Computed values

r2SCAN+rVV10 gives CsTl4F5 (I4, No. 79) a formation energy of -2.05 eV/atom. PBEsol gives Ag2HgBr4 (Cmmm, No. 65) a formation energy of -0.34 eV/atom.